First-principles data

* BaHfSe3 (space group P6_3/mmc): HSE06+D3 enthalpy of formation -1.87 eV/atom
* (TeOCl2)(Br2) (space group P1): r2SCAN enthalpy of formation -0.48 eV/atom